Calculated properties

MnV4W [F-43m] / DFT (LDA) / mean density of states in a window of roughly ±0.2 eV centred on EF 0.957 states/eV per atom / spin polarisation in the vicinity of the Fermi level 57.44 % / maximum local spin moment 2.273 Bohr magnetons
tetragonal NbPd4 [I4/m, #87] / DFT-HSE06 / lowest zone-center optical phonon frequency (negative if imaginary) 128.5 cm^-1
CuF3 [R-3c] / vdW-DF3-opt1 / average volume per atom 11.3 Å³/atom
cubic Ca6GeO2Si [Fm-3m, #225] / DFT (LDA) / bulk elastic modulus 71 GPa